When ZrPtAl in #189 is calculated with PBEsol+SOC (remark: doubtful: the cells may differ in a second way, such as a distortion that only some of them made, so their differences needn't come from the stated change), the near-Fermi-level density of states (DOS, window half-width ≈ 0.4 eV) is 0.599 states/eV per atom. We ran r2SCAN+SOC on a neutral magnesium vacancy (V_Mg) (next to 6 Mg and 8 Rh) in Mg₂Rh₃Si in #65 (supercell size: 36 atoms, reference: pure elements) (remark: doubtful: it includes the strain energy of another functional's geometry) and found that its E_form is 3.38 eV. When Ge substituting for Al (site 2 of 2) in Ga3Al4N7 in C2/m (1 in 16) is calculated with HSE06 hybrid DFT, the theoretical width of the largest electronic gap close to EF is 2.869 eV and the theoretical E_gap (HOMO-LUMO) is 0.000 eV. We ran MS-PBEl on Sc₂GeTe in #194 (remark: doubtful: it includes the strain energy of another functional's geometry) and found that its ΔEf is -1.09 eV atom⁻¹. We ran DFT (PBEsol) on Cd2ZnSeTe2 in Cm and found that its shear sound speed (polycrystalline) is 1.748 km s⁻¹ and its Debye temperature from elastic constants is 188.6 K. We ran HSE06 hybrid DFT on KLiCu₂Cl₄ in #23 (remark: doubtful: two programs disagree under PBEsol) and found that its minimum distance between any two atoms is 2.149 angstrom. We ran DFT-LDA on Hg substituting for Cu in delafossite YCuO2 in R-3m (1 in 7) (remark: doubtful: the moment doesn't fit the electron count, so bands are partly filled on this k-mesh) and found that its total spin moment per cell is 0.806 μ_B and its max. atomic spin moment ms is 0.217 μ_B. We ran DFT (PBEsol) on La₄P₃Sb in #47 and found that its near-Fermi-level density of states (DOS, window half-width ≈ 0.4 eV) is 0.200 states/eV per atom.